DFT results

cubic GaN
functional: PBE0@PBE
theoretical max. energy gap near E_F: 3.700 eV
theoretical HOMO-LUMO gap: 3.700 eV
measured: band gap 3.3 eV (zincblende, 0 K)

HfZr3Se8 in P-3m1, sheet, 3 layers
functional: GLLB-SC
theoretical band gap: 0.94 eV

HfNW in P31m, #157, neutral nitrogen-site vacancy (VN) (site 1 of 2), 27-atom cell
functional: rev-vdW-DF2
density of states within about 0.4 eV of the Fermi energy: 0.413 states/eV per atom

BN in Cmc2_1, #36, neutral boron self-interstitial (B_i), under +1% of biaxial strain in the (11-20) plane, 32-atom cell, N-rich
functional: PET-OMat-S (machine-learned potential)
formation energy: 12.02 eV

ordered Hf0.8Ti0.2C in C2/m, #12, niobium-on-hafnium substitution (NbHf) (site 2 of 2), 1 in 12
functional: r2SCAN
density of states within about 0.4 eV of the Fermi energy: 0.146 states/eV per atom

Nb2NiS5 in Cmcm, #63
functional: PBE+D3(BJ)
cell volume per atom: 18.7 A^3/atom

TiMo3S6Se2 in Cm, sheet, 1 layer
functional: LDA
remark: doubtful
WF: 5.87 eV

Ba5Si3 in P4/ncc, As substituting for Si (next to 1 Si), 1 in 12
functional: r²SCAN+SOC
remark: doubtful: it includes the strain energy of another functional's geometry
energy of substitution: -1.62 eV

2H delafossite CuInO2, lead-on-indium substitution (PbIn), 1 in 8
functional: PBE+U+D3(BJ)
remark: doubtful
net spin magnetic moment per cell: 0.122 μB
maximum site-projected spin moment: 0.022 μB

PtNiGeSi in Pmn21
functional: PBEsol
cell volume per atom: 14.1 A^3/atom

ordered MoS0.5Se1.5 in P3m1, #156, neutral sulfur-site vacancy (VS), 24-atom cell, from the pure elements
functional: rVV10
remark: doubtful: it includes the strain energy of another functional's geometry
formation energy: 3.07 eV

ordered Ge0.25Si0.75 in P3m1, #156
functional: HSE06
theoretical max. energy gap near E_F: 1.117 eV
theoretical HOMO-LUMO gap: 1.117 eV